Simulation summary

[mBEEF] HfTa2Ge2 (space group P4/mbm), Sb(Ge), site fraction 1/12 (remark: doubtful: it includes the strain energy of another functional's geometry): substitution energy = 1.58 eV